Within r²SCAN+SOC, a (110)-oriented surface of tetragonal Ta<sub>2</sub>NbRu<sub>2</sub>Cu (space group P4mm) (4.3 Å film) is found to have a work function of 4.43 eV. Within DFT (PBEsol), a (11-20)-oriented surface of hexagonal GdB<sub>2</sub> (gadolinium diboride) (space group P6/mmm) (4.9 Å film) is found to have a work function of 3.10 eV.